1. solid In(OtBu)3(C2H7N) (C2H7N has SMILES CNC), molecular crystal, P21/c, Z = 4 per primitive cell, hypothetical packing taken from the Ga analogue, ordered model of a disordered structure: rev-vdW-DF2 (remark: the real compound may be bridged, and far less volatile) ρ_calc 1.335 g/cm^3, lattice repeat distance along the unique axis 12.604 Å
2. unsupported orthorhombic TiO2(001) film (α-PbO2 type, Pbcn, 3 cation layers), indices in the a, b, c = 4.5, 5.5, 4.9 Å setting, adsorbate-free: r2SCAN+rVV10 (remark: the same calculation in HSE06 missed its lab check; the k-mesh can miss a band edge) bulk-referenced ionization potential (average of the two surfaces) 7.50 eV
3. N-substituted Si3Ge (P-4m2, 12.5% of the Ge sublattice, dopant concentration 1.5×10²¹ cm⁻³), ordered alloy, periodic array of neutral dopants, at the undoped r2SCAN lattice, site symmetry m, no spin-orbit coupling: HSE06 on r2SCAN geometries (remark: not checked against measurements; another form is close in energy, and other methods may prefer it; the conduction band edge is ill-defined) doping-induced shift of the lowest sublevel of the split conduction band edge (majority spin) -1.450 eV, spectral weight carried by the lowest component of the split majority-spin conduction band edge 16 %, change in energy on doping of the second-lowest component of the split majority-spin conduction band edge -0.789 eV, spectral weight of the second-lowest level into which the conduction band edge splits (majority spin) 8 %, shift on doping of the third-lowest level into which the conduction band edge splits (majority spin) 0.110 eV, spectral weight of the third-lowest level into which the conduction band edge splits (majority spin) 50 %
4. 3C-SiC [F-43m], Er on C's site: DD-RSH-CAM (remark: this charge state isn't settled) shortest Er–Si bond length, q = +4 2.47 Å, erbium displacement from the lattice site in the +4 charge state 1.00 Å, shortest Er–Si bond length, q = +3 2.47 Å, erbium displacement from the lattice site in the +3 charge state 1.01 Å, shortest Er–Si bond length, q = +2 2.46 Å, erbium displacement from the lattice site in the +2 charge state 0.97 Å
5. monoclinic ZrO2, substitutional ruthenium impurity at the zirconium site, N↑ − N↓ equivalent to 1 μB at q = -1 and 0 μB at q = -2: HSE06 hybrid DFT (-1/-2) CTL above the VBM 4.00 eV, (-1/-2) CTL below the CBM 1.29 eV
6. amorphous-phase InGaZnO4, Zn atom (bonded to 4 O; 2.98 Å from the defect) at an O vacancy (charge 0; the missing O was bonded to 1 In and 2 Ga; nearest metals Ga at 1.6 Å, Ga at 1.8 Å, In at 2.3 Å, Zn at 2.9 Å and Zn at 3.0 Å): r2SCAN meta-GGA (remark: such values missed their lab check; a learned potential made the glass) QCC C_Q for Zn-67 -23.9 MHz, quadrupolar asymmetry 0.68
7. Al-N bond breaking by F⁻(aq) in AlN modeled as an Al(OH)2(H2O)-NHAl(OH)2(H2O) cluster, 3 additional explicit H₂O, etchant at 1 mol L⁻¹, path starting with binding of the new group at the metal center: DLPNO-CCSD(T)/CBS//B3LYP-D4 plus ωB97M-V/SMD solvation (remark: this method missed its lab check; includes the metal's uptake of water; the metal may hold too few waters; forms with a further bridge, which can be much lower, were left out) G_rel of the reactant complex (RC) at 25 °C, with the infinitely separated reactants set to zero 4.1 kJ/mol, relative Gibbs free energy of TS1 (Al-F bond forming and 2 H transfers, 25 °C, separated reactants set to zero) 37.0 kJ/mol, Gibbs free energy change from the separated reactants to the bond-intact intermediate bearing a new non-water ligand on the metal center at 25 °C -36.4 kJ/mol, Gibbs free energy of TS2 (Al–N bond cleavage) relative to the separated reactants at 25 °C 18.7 kJ/mol, ΔGPC relative to isolated reactants (T = 25 °C) -71.2 kJ/mol
8. gaseous SiF3(OSiMe3), name: trifluoro(trimethylsiloxy)silane: B2GP-PLYP-D3(BJ)//ωB97X-D3(BJ) (remark: not checked against measurements; the ion is at best metastable) E(neutral) − E(anion) at the anion's equilibrium geometry 2.11 eV
9. perovskite modification of SrTiO3, (001) film clamped to the lattice of SrMoO3, space group Ima2, pseudocubic axes a ≤ b, single domain at 0 K and fixed strain: GGA-PBEsol (remark: the same calculation in r2SCAN+rVV10 missed its lab check; the cell is polar, so this may be a frozen ferroelectric's response; omits the quantum motion that keeps real SrTiO3 non-polar) mean static dielectric constant ε0 104, total (electronic + ionic) out-of-plane dielectric constant 145, static k-value in the a direction 83.6, static κ along the b axis 83.6, static dielectric constant along c 145
10. amorphous Ta2O5 with 4.7 OH per nm², reaction O-H* + MoO2Cl2 → O-MoO2Cl* + HCl, 1.27 nm² cell, gas at 10 Pa: transition-state theory on HSE06-D3(BJ)//r2SCAN+rVV10 (remark: r2SCAN+rVV10 missed its lab check on sticking probabilities; a higher saddle may lie on the way; a lower path may exist; a proton moves first, over the path's highest saddle; includes a surface proton's move; one patch of a glass that a learned potential made; other bonds change too; the slab has a lower form; with estimated vibrations) log10(r_net / s⁻¹) per site at 150 °C, competing reactions neglected 4.3, log10(r_net / s⁻¹) per site at 250 °C, competing reactions neglected 4.2, log10(r_net / s⁻¹) per site at 350 °C, competing reactions neglected 4.2, log10(r_net / s⁻¹) per site at 450 °C, competing reactions neglected 4.1
11. non-crystalline In–Ga–Zn oxide with [In]:[Ga]:[Zn] = 1:2:1, H atom (of a hydroxyl; nearest O at 0.970 and 2.34 Å; its O has Ga at 2.05 Å (which has 4 O), Zn at 2.07 Å (4 O), In at 2.28 Å (5 O)) at interstitial H (charge -1; as a hydroxyl; nearest metals Ga at 2.3 Å, Zn at 2.3 Å, In at 2.6 Å, Ga at 2.8 Å and Ga at 3.0 Å): HSE06 on r2SCAN geometries (remark: such values missed their lab check, which had only other elements; a learned potential made the glass; it may ionize in a larger cell; metals trap two of the electrons, and in HSE06 such forms are almost never as stable as charge +1) ²H QCC (C_Q) 0.291 MHz, quadrupolar asymmetry 0.04
12. isolated neutral Sr–Tl atom pair, lowest electronic state found, relative to the separated-atom limit: scalar-relativistic PBE0 (remark: not checked against measurements) interaction energy at a separation of 0.35 Å 10431.5 eV, interaction energy at a separation of 0.4 Å 7197.4 eV, interaction energy at a separation of 0.45 Å 5054.5 eV, interaction energy at a separation of 0.5 Å 3601.8 eV, interaction energy at a separation of 0.6 Å 1967.7 eV, interaction energy at a separation of 0.7 Å 1157.8 eV